Computed values

[revPBE+D3(BJ)] trigonal GaAl2P2As(11-20) surface (space group P3m1), 7.8 Å thick film: ionization potential = 5.4 eV
[PBEsol+D3(BJ)] 2H-CdI2 (space group P-3m1), sheet, 1 layer: ionization potential = 6.1 eV
[DFT-LDA] beta-NaFeO2-type zinc germanium dinitride(100) surface, 8.1 Å thick film: ionization potential = 5.8 eV
[DFT (PBEsol)] trigonal ordered Mg0.5Zn0.5Se(11-20) surface (space group P3m1), 10.2 Å thick film: ionization potential = 6.0 eV
[DFT (PBE)] vacancy-ordered double perovskite Cs2TeCl6 (space group Fm-3m), (111) surface, 6.2 Å film: ionization potential = 6.1 eV
[r2SCAN meta-GGA] rhombohedral MgZn4S4Se(11-20) surface (space group R3m), 5.8 Å thick film: ionization potential = 6.2 eV
[r2SCAN meta-GGA] rutile-type silicon(IV) oxide(001) surface, 4.0 Å thick film: ionization potential = 7.3 eV [experimental value: SiO2 (amorphous): ionisation energy 9.4 eV]
[HSE06@PBE] orthorhombic indium monochloride(001) surface (space group Cmcm), 15.8 Å thick film: ionization potential = 5.3 eV
[DFT (PBEsol)] scheelite thorium orthogermanate(001) surface, 5.7 Å thick film: ionization potential = 6.6 eV
[RPBE] monoclinic Al3Ga3As4Sb2(010) surface (space group Cm), 18.8 Å thick film: ionization potential = 4.6 eV
[revPBE] tetragonal InAl2As3(100) surface (space group I-4m2), 6.1 Å thick film: ionization potential = 4.9 eV
[DFT (PBE)] GaAlPSb (space group R3m), (11-20) surface, 4.1 Å film: ionization potential = 5.3 eV
[optB88-vdW] diamond cubic elemental silicon(001) surface (space group Fd-3m), 9.6 Å layer with hydrogen surface passivation: ionization potential = 5.3 eV
[PBE+D3(BJ)] HfSSe (space group P3m1), sheet, 3 layers: ionization potential = 5.7 eV
[HSE06 hybrid DFT] tetragonal PbSn4Te5(110) surface (space group I4/mmm), 9.7 Å thick film: ionization potential = 4.5 eV
[DFT (PBE)] orthorhombic SrCaSi(001) surface (space group Pnma), 18.0 Å thick film: ionization potential = 1.6 eV